DFT results

- L1₂-ordered Pd<sub>3</sub>Ag: EAM (force field) ΔE<sub>mix</sub> vs. Fm-3m Ag and Fm-3m Pd 55.25 meV per atom